{"formula": "B on Si's site with added H near the interface of pseudomorphic Si0.75Ge0.25 on Si(001)", "case": "0.7 Å into the Si0.75Ge0.25 from interface 1", "xc": "DFT (r2SCAN)", "remark": "one site in one model; not checked against measurements", "hydrogen binding energy relative to the interstitial 8.3 Å inside Si0.75Ge0.25, with the Fermi level at the valence band maximum of Si0.75Ge0.25 (positive if bound) [eV]": 0.87, "ΔEb (positive if bound) with respect to H_i 8.3 Å deep in the Si0.75Ge0.25, EF at midgap(Si0.75Ge0.25) [eV]": 0.80, "H trapping energy relative to the H interstitial 8.3 Å into Si0.75Ge0.25 (positive = bound), EF = EC of Si0.75Ge0.25 [eV]": 0.23}